| Crystal | Symmetry | System | Theory | Remark | Result |
|---|---|---|---|---|---|
| alpha-quartz SiO2 | P3221 | Ge on Si's site next to Hf on Si's site, charge -1, spin 1/2, about C1 symmetry, nucleus: Hf with 5 O at 1.92 to 2.55 Å, part of the defect, 3.14 Å from the atom with the most spin | r2SCAN on HSE06 geometries | a lower, rearranged state exists; the isotropic part lacks core polarization | isotropic ¹⁷⁷Hf hyperfine coupling a 4.49 MHz; axial ¹⁷⁷Hf hyperfine coupling b (A∥ = a + 2b) 0.26 MHz |
| SiH3CH3(ads) → CH3(ads) + SiH3(ads) on NbSi2(10-12) (Si termination, I precoverage 5.2 nm⁻²) | - | 1.53 nm² cell | harmonic transition-state theory on RPBE//rev-vdW-DF2 | the surface itself rearranges; an adsorbed state may be short-lived; the layer rearranges into a higher form than its reference, and a lower one may exist; a lower path, on which other bonds change too, may exist; the reactant is unbound in this method, so this means little | log10 of the forward rate constant in s⁻¹ (200 °C) -13.8; log10 of the forward rate constant in s⁻¹ (300 °C) -9.7; log10 of the forward rate constant in s⁻¹ (400 °C) -6.8 |
| C2H4 adsorbed on Rh(100) | - | - | rev-vdW-DF2 | - | zero-point energy change on adsorption 0.02 eV; net Bader charge on the adsorbate -0.09 e; work function change on adsorption (one adsorbate per 1.16 nm²) -0.34 eV; highest harmonic wavenumber of the adsorbate 3031 cm-1 |
| reaction Al(N(CH3)2)3* → Al(N(CH3)2)2* + N(CH3)2* on Al/Sc-terminated Al3Sc(111) precovered with 3.4 N(CH3)2 per nm² | - | 2.03 nm² cell | harmonic transition-state theory on optB88-vdW//rev-vdW-DF2 | the same calculation in rev-vdW-DF2 missed its lab check on clean surfaces' barriers; the layer rearranges into a higher form than its reference, and a lower one may exist; any barrier to entering the layer is left out; may be too fast, as any rise to the separated fragments isn't counted | log10 of the reaction probability per collision from the gas (300 °C, if the layer doesn't block it) -5.7 |
| Si(100)-2×1 surface saturated with H–Si–Si–NH2 dimers, all oriented the same way within a row | - | C atom (bonded to 3 H and Al; one of 2 alike) of intact adsorbed AlMe2(OiPr), coverage 0.85 per nm² | r2SCAN ΔSCF on r2SCAN+rVV10 geometries | its lab check passed, but had no case like this | core-level C 1s binding energy (from the vacuum level of the adsorbate-free surface, calibrated to one measured line) 287.35 eV |
| zinc-blende GaP | F-43m | Cd on Ga's site next to a vacancy of P, charge +1, spin 1/2, about Cs symmetry, nucleus: P with 4 Ga at 2.36 to 2.37 Å, 5.8 Å from the atom with the most spin, mean of 2 alike | HSE | this charge is never the stable one; the isotropic part lacks core polarization | principal ³¹P hyperfine value (smallest in size) 12.6 MHz; principal ³¹P hyperfine value (middle in size) 13.0 MHz; principal ³¹P hyperfine value (largest in size) 17.5 MHz |
| ZB ZnO:Na (Na on 8.33% of cation sites, compensating V_O on 4.17% of O sites) | - | stress-free, one quasi-random Zn44Na4O46 cell | r2SCAN+rVV10 | not checked against measurements | energy relative to the wurtzite phase 19.0 meV per formula unit |
| hafnium oxide (HfO2) | Pca2_1, #29 | W dopant on a Hf site, net spin 1 μB at charge +1 and 2 μB at charge 0 | HISS | - | mass-weighted displacement ΔQ between the charge states (+1/0) 1.65 amu^½ Å; largest displacement of an atom between the charge states (+1/0) 0.10 Å |
| ZB gallium arsenide | - | defect pair of a Ga-on-As antisite and a N dopant on an As site, charge 0, spin 1, about Cs symmetry, nucleus: Ga with 4 Ga at 2.44 to 2.59 Å, part of the defect and with the most spin | r2SCAN on HSE06 geometries | the ground state is unsure; the isotropic part lacks core polarization; in a test radical the isotropic part was over 25% off the all-electron value | isotropic ⁶⁹Ga hyperfine coupling a -118 MHz; axial ⁶⁹Ga hyperfine coupling b (A∥ = a + 2b) -41.0 MHz |
| bare non-crystalline InGaZnO4 | - | one impact of a neutral 5 eV H atom, incident along the normal, aimed at a point 0.1 Å from the highest In atom, on a line that passes 1.69 Å from O at the top and 0.10 Å from In 1.2 Å below the top, slab at 0 K | r2SCAN molecular dynamics | not checked against measurements; one trajectory, not a mean; a learned potential made the glass | number of the slab's bonds left broken 0.00 |
| a-In-Ge-O (In:Ge = 5:1) containing an H_i defect | - | 155-atom sample no. 3, Fermi level at the conduction band minimum, against ½H2 | HSE06 (relaxed in HSE06) | a learned potential made the glass; the activation energy is too high, to judge by measurements on In-Ga-Zn oxides | lowest formation energy plus long-range migration barrier (charge +1) 0.07 eV |
| reactant complex of the gas-phase ligand exchange Ir(acac)(cod) + Al(CH3)3 → Ir(CH3)(cod) + Al(acac)(CH3)2 | - | singlet; acac: acetylacetonate, cod: 1,5-cyclooctadiene | ωB97X-D3(BJ) | - | Ir-O distance (bond that the reaction breaks) 2.09 Å; Ir-O Mayer bond order (bond that the reaction breaks) 0.62; Al-C distance (bond that the reaction breaks) 1.98 Å; Al-C Mayer bond order (bond that the reaction breaks) 0.99; Ir-C distance (bond that the reaction forms) 3.23 Å; Ir-C Mayer bond order (bond that the reaction forms) 0.11 |
| bare Pnma-NiSi(010) (shortest cell edge along b) | - | F atom (in F4Ta; bonded to Ta, and to Si of the surface) of reacted TaF5 (split into F4Ta (on Si) and F (on Si)), coverage 0.89 per nm² | PBEsol ΔSCF on r2SCAN+rVV10 geometries | not checked against measurements; the thin slab distorts; the surface is metastable, as it has a lower form; other products may be lower | core-level F 1s binding-energy shift (relative to F bonded to Ta in gaseous TaF5, a mean over 5 such atoms, after adding the adsorbate-free surface's work function) -2.01 eV |
| OH-terminated α-Al2O3(0001) with 15.3 bridging OH nm⁻² | - | band of the O-H stretch of hydrogen-bonded OH bonded to two Al and Ti (the lower in wavenumber of 2 such; one mode per cell) at the reacting site after the step O-SiMe3* + TiCl4 → O-TiCl3* + SiMe3Cl (earlier: SiMe3(NMe2) binds at O-H and loses NMe2 as HNMe2), 1.4 nm² cell | GGA-PBEsol | not checked against measurements; the product may have lower forms | infrared intensity (per cell, field normal to the surface) 2.1 km/mol |
| ZrSiO4 | I41/amd | vacancy of Si, net spin 1 μB at charge -3 and 0 μB at charge -4 | r²SCAN | one charge is never the lowest (negative U); such barriers missed their lab check, and real ones can be far lower | classical capture barrier from the configuration-coordinate curves (electron capture at charge -3) 0.52 eV; Marcus capture barrier (electron capture at charge -3) 0.81 eV |
| near-interfacial V_O in an amorphous SiO2/InGaZnO4 bilayer, both layers amorphous | - | 0.1 Å into the amorphous SiO2 from interface 2 | TASK | one site in one model; a metastable level in HSE06; the same calculation in HSE06 missed its lab check | transition level above valence band of amorphous InGaZnO4 (+1/0) 0.21 eV |
| hafnium silicate (HfSiO4) | I4_1/amd, #141 | defect pair of a Ti dopant on a Hf site and an Y dopant on a Hf site, charge 0, spin 1/2, about C1 symmetry, nucleus: Si with 4 O at 1.61 to 1.67 Å, 3.22 Å from the atom with the most spin | HSE | the isotropic part lacks core polarization | principal ²⁹Si hyperfine value (smallest in size) 14.1 MHz; principal ²⁹Si hyperfine value (middle in size) 16.1 MHz; principal ²⁹Si hyperfine value (largest in size) 16.2 MHz |
| solid Os(C9H5F3N3)2(CO)2 (C9H5F3N3 has SMILES FC(F)(F)c1cc(-c2ccccn2)[n-]n1) | - | molecular crystal, space group P2/c, 4 formula units per primitive cell, an ordered model of a disordered crystal | r2SCAN-D4//rev-vdW-DF2 | the same calculation in rev-vdW-DF2 missed its lab check on differences between like compounds | static sublimation energy (no vibrations) 155.6 kJ/mol; sublimation enthalpy at 298 K 150.8 kJ/mol; D4 dispersion part of the static sublimation energy 93.2 kJ/mol |
| anatase TiO2 with 1 Pb for Ti and 2 F for O in 16 formula units | - | lowest arrangement found, stress-free, space group P-4m2, the ideal anatase cell's axes a ≤ b | GGA-PBEsol | the same calculation in PBEsol on the r2SCAN+rVV10 structure missed its lab check | optical permittivity along a 6.32; optical permittivity along b 6.32; optical permittivity along c 6.09 |
| a-In-Sn-O (In:Sn = 9:1) containing an H_i defect | - | mean over samples | HISS + transition-state theory with r2SCAN prefactors | a learned potential made the glass; the activation energy is too high, to judge by measurements on In-Ga-Zn oxides | log10 of the defect's diffusivity in cm²/s (at 100 °C, Fermi level at the conduction band minimum, with trapping at charge -1) -18.2; log10 of the defect's diffusivity in cm²/s (at 200 °C, Fermi level at the conduction band minimum, with trapping at charge -1) -14.6; log10 of the defect's diffusivity in cm²/s (at 300 °C, Fermi level at the conduction band minimum, with trapping at charge -1) -12.2; log10 of the defect's diffusivity in cm²/s (at 400 °C, Fermi level at the conduction band minimum, with trapping at charge -1) -10.6 |
| β-gallium oxide | C2/m, #12 | defect pair of a Fe dopant on a Ga site and an In dopant on a Ga site, charge 0, spin 5/2, on the Ga site with 6 O at a mean 2.00 Å and the Ga site with 6 O at a mean 2.00 Å, about C1 symmetry | HSE | - | net spin on all the Fe atoms 4.31 electrons; net spin on all the Ga atoms 0.04 electrons; net spin on all the In atoms 0.00 electrons; net spin on all the O atoms 0.66 electrons |
| N2H4* → 2 NH2* on F-precovered Ir(211) (12.8 F/nm²) | - | 1.09 nm² cell | harmonic transition-state theory on r2SCAN+rVV10//rev-vdW-DF2 | the same calculation in rev-vdW-DF2 missed its lab check on clean surfaces' barriers; the layer rearranges into a higher form than its reference, and a lower one may exist | log10 of the forward rate constant in s⁻¹ (200 °C) -1.6; log10 of the forward rate constant in s⁻¹ (300 °C) 1.1; log10 of the forward rate constant in s⁻¹ (400 °C) 3.0; log10 of the backward rate constant in s⁻¹ (300 °C, per site at unit coverages) -3.6 |
| bare Ru(0001) | - | band of the symmetric C-H stretch of CH2 bonded to C and three Ru (one mode per cell) at the reacting site after the step ZnEt* → Zn* + Et* (earlier: ZnEt2 dissociates at its bond to Et), 1.0 nm² cell | rev-vdW-DF2 | the product may have lower forms | mean length of the stretching bonds 1.163 Å |
| a free-standing (001) film of 6 cation layers cut from polar orthorhombic (Pca21) Hf0.5Zr0.5O2 | - | polar axis c, Hf and Zr in alternate planes, with 4 H2O taken up on each face per 26 Å² cell, faces named by its polarization as cut | HSE06 on r2SCAN+rVV10 geometries | not checked against measurements; the film left that phase as it relaxed, and what it became depends on the search; some molecules are loosely bound and turn easily; sensitive to the arrangement of H | vacuum level at the polarization's positive face minus that at its negative face -1.54 eV |
| rutile (titanium dioxide) | - | O vacancy defect, net spin 1 μB at charge +1 and 2 μB at charge 0 | DD-r2SCAN | depends on the cell's size | mass-weighted displacement ΔQ between the charge states (+1/0) 1.86 amu^½ Å; largest displacement of an atom between the charge states (+1/0) 0.09 Å |
| amorphous In-Zn oxide (In:Zn = 1:2) | - | O atom (neighbours Zn at 1.94 Å (which has 5 O), In at 2.08 Å (6 O), In at 2.08 Å (5 O); 3.18 Å from the defect) at an O vacancy holding one H (charge -1; as H on metal; the missing O was bonded to 3 Zn; nearest metals Zn at 1.7 Å, Zn at 1.7 Å, Zn at 2.8 Å, Zn at 3.1 Å and In at 3.1 Å) | LAK on r2SCAN geometries | such values missed their lab check; a learned potential made the glass; it may ionize in a larger cell; metals trap two of the electrons, and in HSE06 such forms are almost never as stable as charge +1; includes a lasting rearrangement of the glass | quadrupole coupling C_Q of ¹⁷O 4.22 MHz; field-gradient asymmetry η 0.40 |
| vanadium nitride (VN) | P-6m2, #187 | interstitial Cd diffusion | optB86b-vdW on r2SCAN geometries | not checked against measurements | migration barrier (within the (001) plane) 1.61 eV; upper bound on the migration barrier (in all three dimensions) 1.75 eV; solution energy at the highest saddle (against bulk Cd) 17.18 eV |
| Ga vacancy near the interface of Al2O3 on In0.5Ga0.5As(001) with As surface termination | - | 5.4 Å into the In0.5Ga0.5As from interface 2, the lower As-terminated (001) face of In0.5Ga0.5As against Al2O3, at a site bonded to 4 As | HSE | one site in one model; one charge is only metastable; this method missed its lab check | vertical level above valence band of In0.5Ga0.5As (charge -2 to -3) 1.01 eV; relaxation energy after the vertical transition (charge -2 to -3) 0.37 eV; vertical level above valence band of In0.5Ga0.5As (charge -3 to -2) 0.45 eV; relaxation energy after the vertical transition (charge -3 to -2) 0.19 eV; mass-weighted displacement ΔQ between the charge states (-2/-3) 6.1 amu^½ Å |
| (CH3)2NNH2* → CH3N(CH2)NH2* + H* on EtCp-precovered Mo(110) (2.3 EtCp/nm²) | - | 1.75 nm² cell | harmonic transition-state theory on RPBE//rev-vdW-DF2 | may be too fast, as any rise to the separated fragments isn't counted; the reactant is unbound in this method, so this means little | log10 of the forward rate constant in s⁻¹ (200 °C) -3.8; log10 of the forward rate constant in s⁻¹ (300 °C) -1.0; log10 of the forward rate constant in s⁻¹ (400 °C) 0.9 |
| NH2/NH-terminated β-Si3N4(0001) (6.0 NH2/nm², 6.0 NH/nm²) | - | etch step (*N)2(*NH)GeF + HCl(g) → (*N)2GeClF···*NH2 (HCl adding across the Ge-N back bond (to *NH); Ge in place of the reacting Si atom), 1.50 nm² cell | transition-state theory on rev-vdW-DF2//r2SCAN+rVV10 | r2SCAN+rVV10 missed its lab check on barriers; a higher saddle may lie on the way; a proton is already shared or passed in the adsorbed state | log10 of the rate constant of crossing the barrier in s⁻¹ (from the adsorbed state, 25 °C) -6.0; log10 of the rate constant of crossing the barrier in s⁻¹ (from the adsorbed state, 250 °C) 2.2; log10 of the rate constant of crossing the barrier in s⁻¹ (from the adsorbed state, 600 °C) 6.6 |
| elementary step MoF6(ads) + SiCl3(ads) → MoF5(ads) + SiCl3F(ads) on Mo/Si-terminated tetragonal MoSi2(110) | - | - | RPBE//rev-vdW-DF2 | this method puts whole depositions too far uphill | reaction energy (each species adsorbed separately) -1.56 eV |
| CH3CH2CH3 on the Al-terminated (100) surface of NiAl | - | - | detailed balance with unit sticking on optB88-vdW//rev-vdW-DF2 | the same calculation in rev-vdW-DF2 missed its lab check on binding energies | log10 of the desorption rate constant in s⁻¹ (200 °C) 11.7; log10 of the desorption rate constant in s⁻¹ (300 °C) 12.1; log10 of the desorption rate constant in s⁻¹ (400 °C) 12.4 |